Simulation summary

## GeI₂NdPr (P3m1, #156)
r2SCAN+rVV10 results
remark: 4f levels left out
energy above hull (E_hull): 2 meV/atom
ρ: 5.69 g/cm3
formation energy with SOC: -1.426 eV per atom